DFT results

1 Nb_Mg + 3 Li_Mg in 16-formula-unit rock-salt MgO, minimum-energy configuration among those tried, full stress relaxation, space group 42 (Fmm2) | r2SCAN+rVV10 (remark: not checked against measurements) | effective coordination number (ECN) of magnesium 5.8 | Δr_max(Mg) from the ideal site 0.13 Å | average bond length at the Nb sites 1.988 Å | minimum Nb bond distance d_min 1.951 Å | effective coordination number (ECN) of niobium 6 | Δr_max(Nb) from the ideal site 0.05 Å